Calculated properties

LDA on r²SCAN+rVV10 geometries run on a free-standing (-111) film of 6 cation layers cut from monoclinic (P21/c) HfO2, bare, doped with 1 Be for Hf and 1 O vacancy per 44 Å² cell, dopants in the second cation layer (remark: the same calculation in r2SCAN+rVV10 missed its lab check) finished: segregation energy from the film's middle (negative if favorable) = -0.301 eV per Be